Crystal & Symmetry & Functional & Remark & Formation energy referenced to the Pm phases of Ge$_{2}$S$_{2}$SeTe and Sn$_{2}$S$_{2}$SeTe [meV per atom] \\
\hline
Sn3GeS4Se2Te2 & Cm & DFT (LDA) & doubtful: it includes the strain energy of another functional's geometry & 17.31 \\